{"formula": "NbS4Se4TaW2", "sg": "No. 187", "xc": "DFT-LDA", "enthalpy of formation [eV atom⁻¹]": -0.9}